Within r2SCAN meta-GGA, a tin atom occupying an arsenic lattice site in zinc-blende GaAs (space group No. 216) (q = +1, spin state 2S = 2) (remark: rough, as its electronic state depends on the k-points; sensitive to a small gap between the defect's levels) is found to have a bond-stretching force constant k between Sn and its nearest Ga neighbor of 7.9 eV/Å² and a Sn–Ga stretching force constant for the 2nd to 4th nearest Ga atoms of 4.4 eV/Å².